DFT results

crystal & space group & case & functional & remark & result \\
\hline
CaPt5Sb & P-1 & neutral Ca-on-Pt antisite (12-fold site), 42-atom cell, from the pure elements & DFT-HSE06 & doubtful: it includes the strain energy of another functional's geometry & energy of formation -2.28 eV \\
Al9MoNb2 & C2/m & - & DFT-r2SCAN & - & near-EF spin polarization 17.84 % \\
SnCa4P & P4/mmm & (101) face, 8.2 Å film & DFT-HSE06 & - & calculated band gap 0.00 eV \\
CoMnTiGe & F-43m & - & DFT-PBEsol & - & bulk modulus 217 GPa \\
SnGe11 & C2 & B at the Ge position (BGe) (site 4 of 6), 1 in 22 & DFT-HSE06 & - & calculated largest energy gap near the Fermi level 0.545 eV; calculated energy gap between occupied and unoccupied states 0.000 eV \\
IrLaCa2 & Pnma & (010) face, 9.6 Å film & DFT-HSE06 & - & calculated band gap 0.00 eV \\
Rh6CaGe3Sb & P-6m2 & - & BEEF-vdW & - & DOS near EF (about ±0.4 eV) 0.404 states/eV per atom \\
ScAu2Al & Fm-3m & Pb substituting for Al, 1 in 8 & DFT (LDA) & doubtful: it includes the strain energy of another functional's geometry & ΔE_sub 1.17 eV \\
Ba2AuS3 & C2/m & Cu substituting for Au, 1 in 5 & DFT-PBEsol & - & ΔE_sub -0.02 eV \\
CoZr3Si2 & Pnma & - & SevenNet-l3i5 (machine-learned potential) & - & G_VRH 45.84 GPa; Hill Young's modulus EH 124.0 GPa; VRH Poisson's ratio 0.353; longitudinal sound speed in the polycrystalline material 5.775 km s⁻¹; shear sound speed (polycrystalline) 2.754 km s⁻¹; elastic Debye temperature θD 353.2 K \\
SnZnRhRu & F-43m & (110) face, 4.4 Å film & DFT-HSE06 & doubtful: it includes the strain energy of another functional's geometry & E_surf 1.85 J m-2 \\
1T-TiTe2 & P-3m1 & Ga substituting for Ti, 1 in 9 & vdW-DF3-opt1 & - & ΔE_sub 2.32 eV \\